With r2SCAN+SOC, we obtain for LuNi2Ge2 (No. 139) (structure optimized with r2SCAN) an a-axis ρ₀λ figure of merit in the constant-mean-free-path approximation of 12.3 ×10⁻¹⁶ Ω m², a ρλ along the c axis at constant λ of 8.68 ×10⁻¹⁶ Ω m² and a ρλ product (constant mean free path, from the direction-averaged conductivity) of 10.8 ×10⁻¹⁶ Ω m². With GGA-PBEsol, we obtain for V3B2 (No. 127) (remark: not checked against measurements) an a-axis ρ₀λ figure of merit in the constant-mean-free-path approximation of 15.9 ×10⁻¹⁶ Ω m², a ρλ along the c axis at constant λ of 9.69 ×10⁻¹⁶ Ω m² and a ρλ averaged over directions at constant λ of 13.1 ×10⁻¹⁶ Ω m². Calculations on La3Pt3Bi4 (No. 220) (structure optimized with r2SCAN) with r2SCAN meta-GGA (remark: without dispersion, so weakly bound layers or chains may lie too far apart) yield a product of bulk resistivity and electron mean free path, ρ₀λ, for constant mean free path of 39.0 ×10⁻¹⁶ Ω m². Calculations on delta-AuSn with HSE06 hybrid DFT (remark: not checked against measurements) yield an a-axis ρ₀λ figure of merit in the constant-mean-free-path approximation of 10.4 ×10⁻¹⁶ Ω m², a ρλ along the c axis at constant λ of 12.3 ×10⁻¹⁶ Ω m² and a ρλ averaged over directions at constant λ of 11.0 ×10⁻¹⁶ Ω m². With HSE06 hybrid DFT, we obtain for Au2PbP2 (No. 63) (r2SCAN-optimized geometry with lattice parameters a < c < b) an a-axis ρ₀λ figure of merit in the constant-mean-free-path approximation of 13.3 ×10⁻¹⁶ Ω m², a (ρ₀λ)_b, constant mean free path of 19.2 ×10⁻¹⁶ Ω m², a ρλ along the c axis at constant λ of 16.5 ×10⁻¹⁶ Ω m² and a ρλ product (constant mean free path, from the direction-averaged conductivity) of 16.0 ×10⁻¹⁶ Ω m². With r2SCAN+SOC, we obtain for spinel CuRh2S4 (structure optimized with r2SCAN) a product of bulk resistivity and electron mean free path, ρ₀λ, for constant mean free path of 29.3 ×10⁻¹⁶ Ω m². Calculations on C54 TiSi2 (No. 70) (r2SCAN-relaxed structure, a < b < c) with HSE06 hybrid DFT yield an a-axis ρ₀λ figure of merit in the constant-mean-free-path approximation of 11.3 ×10⁻¹⁶ Ω m², a (ρ₀λ)_b, constant mean free path of 12.3 ×10⁻¹⁶ Ω m², a ρλ along the c axis at constant λ of 14.2 ×10⁻¹⁶ Ω m² and a ρλ product (constant mean free path, from the direction-averaged conductivity) of 12.5 ×10⁻¹⁶ Ω m². With GGA-PBEsol, we obtain for ScCu2 (No. 139) (structure optimized with r2SCAN) an a-axis ρ₀λ figure of merit in the constant-mean-free-path approximation of 12.7 ×10⁻¹⁶ Ω m², a ρλ along the c axis at constant λ of 15.5 ×10⁻¹⁶ Ω m² and a ρλ product (constant mean free path, from the direction-averaged conductivity) of 13.5 ×10⁻¹⁶ Ω m². With GGA-PBEsol, we obtain for Au3Cd (No. 221) (remark: not checked against measurements) a product of bulk resistivity and electron mean free path, ρ₀λ, for constant mean free path of 8.85 ×10⁻¹⁶ Ω m². Calculations on TlCu4Se3 (No. 123) (structure optimized with r2SCAN) with LAK yield an a-axis ρ₀λ figure of merit in the constant-mean-free-path approximation of 23.8 ×10⁻¹⁶ Ω m², a ρλ along the c axis at constant λ of 152 ×10⁻¹⁶ Ω m² and a ρλ product (constant mean free path, from the direction-averaged conductivity) of 33.1 ×10⁻¹⁶ Ω m². With r2SCAN meta-GGA, we obtain for alpha-Hf (structure optimized with r2SCAN) an a-axis ρ₀λ figure of merit in the constant-mean-free-path approximation of 15.1 ×10⁻¹⁶ Ω m², a ρλ along the c axis at constant λ of 12.3 ×10⁻¹⁶ Ω m² and a ρλ product (constant mean free path, from the direction-averaged conductivity) of 14.0 ×10⁻¹⁶ Ω m². With HSE06 hybrid DFT, we obtain for V3PN (Cmcm) (remark: not checked against measurements; this method has a lower state, which isn't used) an a-axis ρ₀λ figure of merit in the constant-mean-free-path approximation of 10.8 ×10⁻¹⁶ Ω m², a (ρ₀λ)_b, constant mean free path of 20.1 ×10⁻¹⁶ Ω m², a ρλ along the c axis at constant λ of 14.4 ×10⁻¹⁶ Ω m² and a ρλ averaged over directions at constant λ of 14.1 ×10⁻¹⁶ Ω m². Calculations on CaIr2B2 (No. 70) (r2SCAN-relaxed structure, a < b < c) with GGA-PBEsol yield an a-axis ρ₀λ figure of merit in the constant-mean-free-path approximation of 46.5 ×10⁻¹⁶ Ω m², a (ρ₀λ)_b, constant mean free path of 26.5 ×10⁻¹⁶ Ω m², a ρλ along the c axis at constant λ of 59.2 ×10⁻¹⁶ Ω m² and a ρλ product (constant mean free path, from the direction-averaged conductivity) of 39.4 ×10⁻¹⁶ Ω m². With GGA-PBEsol, we obtain for antiperovskite Sc3InN (Pm-3m) (r2SCAN structure) a product of bulk resistivity and electron mean free path, ρ₀λ, for constant mean free path of 20.2 ×10⁻¹⁶ Ω m². Calculations on WAl12 (No. 204) (structure optimized with r2SCAN) with GGA-PBEsol yield a product of bulk resistivity and electron mean free path, ρ₀λ, for constant mean free path of 22.4 ×10⁻¹⁶ Ω m². Calculations on ZrIn2 (No. 141) (structure optimized with r2SCAN) with LAK yield an a-axis ρ₀λ figure of merit in the constant-mean-free-path approximation of 22.0 ×10⁻¹⁶ Ω m², a ρλ along the c axis at constant λ of 34.8 ×10⁻¹⁶ Ω m² and a ρλ product (constant mean free path, from the direction-averaged conductivity) of 25.1 ×10⁻¹⁶ Ω m². Calculations on RhZn (Pm-3m) with r2SCAN meta-GGA (remark: not checked against measurements) yield a product of bulk resistivity and electron mean free path, ρ₀λ, for constant mean free path of 7.36 ×10⁻¹⁶ Ω m². Calculations on D019 Mg0.25Cd0.75 (No. 194) (structure optimized with r2SCAN) with LAK yield an a-axis ρ₀λ figure of merit in the constant-mean-free-path approximation of 14.3 ×10⁻¹⁶ Ω m², a ρλ along the c axis at constant λ of 13.5 ×10⁻¹⁶ Ω m² and a ρλ product (constant mean free path, from the direction-averaged conductivity) of 14.0 ×10⁻¹⁶ Ω m². With LAK, we obtain for 9R Li (No. 166) (structure optimized with r2SCAN) an a-axis ρ₀λ figure of merit in the constant-mean-free-path approximation of 9.98 ×10⁻¹⁶ Ω m², a ρλ along the c axis at constant λ of 9.73 ×10⁻¹⁶ Ω m² and a ρλ product (constant mean free path, from the direction-averaged conductivity) of 9.89 ×10⁻¹⁶ Ω m². Calculations on FeSi-type PtAl (structure optimized with r2SCAN) with GGA-PBEsol yield a product of bulk resistivity and electron mean free path, ρ₀λ, for constant mean free path of 36.3 ×10⁻¹⁶ Ω m². Calculations on Hf5NiSb3 (P63/mcm) (r2SCAN structure) with r2SCAN+SOC yield an a-axis ρ₀λ figure of merit in the constant-mean-free-path approximation of 38.2 ×10⁻¹⁶ Ω m², a ρλ along the c axis at constant λ of 10.5 ×10⁻¹⁶ Ω m² and a ρλ product (constant mean free path, from the direction-averaged conductivity) of 20.4 ×10⁻¹⁶ Ω m². With r2SCAN meta-GGA, we obtain for tetragonal Ni3P (structure optimized with r2SCAN) an a-axis ρ₀λ figure of merit in the constant-mean-free-path approximation of 24.3 ×10⁻¹⁶ Ω m², a ρλ along the c axis at constant λ of 10.2 ×10⁻¹⁶ Ω m² and a ρλ product (constant mean free path, from the direction-averaged conductivity) of 16.7 ×10⁻¹⁶ Ω m². Calculations on BaAu2 (No. 191) (structure optimized with r2SCAN) with HSE06 hybrid DFT yield an a-axis ρ₀λ figure of merit in the constant-mean-free-path approximation of 20.1 ×10⁻¹⁶ Ω m², a ρλ along the c axis at constant λ of 36.6 ×10⁻¹⁶ Ω m² and a ρλ product (constant mean free path, from the direction-averaged conductivity) of 23.7 ×10⁻¹⁶ Ω m². With r2SCAN+SOC, we obtain for δ-Pd2Al3 (remark: not checked against measurements) an a-axis ρ₀λ figure of merit in the constant-mean-free-path approximation of 13.0 ×10⁻¹⁶ Ω m², a ρλ along the c axis at constant λ of 20.2 ×10⁻¹⁶ Ω m² and a ρλ averaged over directions at constant λ of 14.7 ×10⁻¹⁶ Ω m².